Calculated properties

formula	symmetry	system	theory	remark	result	lab value
RbCo3O6	-	slab model of the (010) surface, ~13 Å thick, indexed on the ordered crystal's axes, outermost Co replaced by Rh	DFT (LDA)	-	net spin moment 0.19 μB/atom	-
Ti4Nb4Ir	I4/mmm	(100) surface, 9.6 Å film	DFT-HSE06	-	density of states N(E) averaged over approximately E_F ± 0.2 eV 0.683 states/eV per atom	-
Ti3Ta2Nb2N7	Cm, no. 8	neutral point defect V_{N} (next to 3 Nb, 2 Ta and 1 Ti), 42-atom host supercell	HSE03	-	density of states N(E) averaged over approximately E_F ± 0.4 eV 0.401 states/eV per atom	-
MgCdHg3Te5	Cm	As substituting for Te (next to 3 Cd and 1 Hg), 1 in 15	DFT-r2SCAN	-	ΔE_sub 1.32 eV	-
ordered Cs1.5Rb0.5NaAs	P3m1, no. 156	-	DFT-PBEsol	-	incompressibility 12 GPa	-
VPd3	Pm-3m	Bi substituting for Pd, 1 in 24	HISS	-	density of states N(E) averaged over approximately E_F ± 0.4 eV 0.192 states/eV per atom; spin polarisation near the Fermi level 18.76 %; total spin magnetic moment of the cell 16.25 μ_B; maximum site-projected spin moment 2.013 μ_B	-
Pd4NiCuSn2	Pmmm, no. 47	point defect Ag_{Ni}, 1-in-4 replacement	MACE-MPA-0 (machine-learned potential)	-	ΔE_sub 0.44 eV	-
Sc3RuCoGa4	P3, no. 143	neutral point defect V_{Sc}, pure-element reservoirs, 27-atom supercell	BEEF-vdW	doubtful: it includes the strain energy of another functional's geometry	E_f 2.83 eV	-
Ba2IrZnO6	Fm-3m, no. 225	point defect F_{O}, 1-in-18 replacement	DFT-r2SCAN	not the ground state	ΔE_sub -1.72 eV	-
MoAu4	I4/m, no. 87	-	DFT-r2SCAN	-	mean atomic volume 17.1 Å3/atom	-
NbGe	P213, no. 198	(001) face, 12.7 Å thin film	DFT-PBEsol	-	calculated band-gap energy 0.00 eV	-
Ir2AgPt3Ni2Al8	Amm2, no. 38	-	PET-OMat-S (machine-learned potential)	doubtful: it relaxed to a cell whose proportions differ from the given one's by over 8%	incompressibility 159 GPa	-
Sc4BBrCl4	C2/m, no. 12	(010) face, 3.6 Å thin film	DFT-PBEsol	-	surface formation energy 0.81 J m⁻²	-
Ti3ZnAl2	P4/mmm, no. 123	(110) face, 7.9 Å thin film	DFT-r2SCAN	-	surface formation energy 1.82 J m⁻²	-
Sr2Mg5Ag5	Pmmm, no. 47	-	BEEF-vdW	-	density of states N(E) averaged over approximately E_F ± 0.4 eV 0.509 states/eV per atom	-
AuAg4In	P-1, no. 2	-	DFT-PBEsol	-	density of states N(E) averaged over approximately E_F ± 0.4 eV 0.290 states/eV per atom	-
MgZr3Rh4	R-3m, no. 166	(11-20) face, 4.6 Å thin film	DFT-r2SCAN	-	average nearest-neighbor distance 2.605 angstrom; height difference between the highest and lowest nuclei in the film 2.624 angstrom; smallest interatomic separation 2.525 angstrom	-
SrMnZrN3	P21/m	-	HISS	-	maximum site-projected spin moment 2.458 μ_B	-
Sb3AsTe3	C2/m, no. 12	neutral point defect Li_{i}, pure-element reservoirs, 42-atom supercell	DFT-r2SCAN	doubtful: it includes the strain energy of another functional's geometry	E_f -0.67 eV	-
Y7Ga3N2	P2/m	In substituting for Ga (12-fold site), 1 in 6	r2SCAN+SOC	-	density of states N(E) averaged over approximately E_F ± 0.4 eV 0.388 states/eV per atom	-
TaMo6	I4/mmm, no. 139	(100) face, 4.7 Å thin film	HISS	-	work function 3.58 eV	-
wurtzite-derived Zn2PN3	-	point defect As_{P}, 1-in-6 replacement	r2SCAN+D3(BJ)-ATM	-	ΔE_sub 2.84 eV	-
Mg4ScTi3Rh4Pt4	P-42m, no. 111	-	DFT-PBEsol	-	density of states N(E) averaged over approximately E_F ± 0.4 eV 0.566 states/eV per atom	-
ringwoodite (Mg2SiO4)	-	point defect Sc_{Mg}, 1-in-8 replacement	DFT-HSE06	doubtful: it includes the strain energy of another functional's geometry	ΔE_sub 0.50 eV	-
Ga3Al2N2P3	Cm, no. 8	neutral point defect V_{Ga} (site 1 of 3), pure-element reservoirs, 30-atom supercell	DFT-PBEsol	-	E_f 3.44 eV	-
MnFe5Al6	Cmmm	(010) surface, 12.1 Å film	PBEsol+DMFT	-	maximum long-time d-shell magnetic moment in the paramagnetic phase 2.528 μ_B; maximum instantaneous local moment of a d shell 2.901 μ_B	-
In2S3	Pbam	sheet, 1 layer	DFT (LDA)	-	calculated smallest direct gap 1.909 eV	bulk In2S3 (β, I41/amd): smallest direct gap 2.03 eV (300 K, optical)
LuYO4	Cm, no. 8	-	MACE-MPA-0 (machine-learned potential)	-	incompressibility 160 GPa	-
TaRuAu	I4mm	(110) surface, 4.7 Å film	HSEsol	-	calculated band-gap energy 0.00 eV	-
Hf2SnSSe5	Cm, no. 8	-	HISS	-	electron band mass 0.43 m_e	-
TiPd2	I4/mmm, no. 139	point defect Pb_{Pd}, 1-in-18 replacement	DFT-HSE06	-	density of states N(E) averaged over approximately E_F ± 0.4 eV 0.353 states/eV per atom	-
SrPdTe	I41md, no. 109	(110) face, 18.8 Å thin film	PET-OMAD-S (machine-learned potential)	-	surface formation energy 0.57 J m⁻²	-